AgCl (100) surface, top Ag atom (originally bonded to 4 Cl) carrying 1 C2H5 (the surface has 1 Cl fewer), 1.81 nm² surface cell by r2SCAN+rVV10 (remark: a state may be metastable; the whole slab distorted, so it may not be the real surface) => Bader charge of the Ag atom 0.38 e, total Bader charge of the ligands -0.07 e, outward displacement of the Ag atom -0.01 Å, length of the Ag atom's shortest bond to the surface 2.51 Å, number of the Ag atom's remaining bonds to the surface 1